DFT results

With rev-vdW-DF2, we obtain for *CH2C(CH2)NCHCH decomposition to *CH2C(CH2)N + *C2H2 over the Ni/Si-terminated (010) facet of NiSi (lattice constants b < a < c) a C-N distance in the transition state (breaking bond) of 2.08 Å, a magnitude of the transition state's imaginary frequency (rigid slab) of 247 cm-1, a net Bader charge on the adsorbate in the transition state of -2.81 e and a zero-point correction to the forward barrier of -0.07 eV.
With rev-vdW-DF2, we obtain for the reaction CHNH* → CH* + NH* on Al-terminated NiAl(100) a C-N distance in the transition state (breaking bond) of 2.59 Å, a magnitude of the transition state's imaginary frequency (rigid slab) of 224 cm-1, a net Bader charge on the adsorbate in the transition state of -2.76 e and a zero-point correction to the forward barrier of -0.11 eV.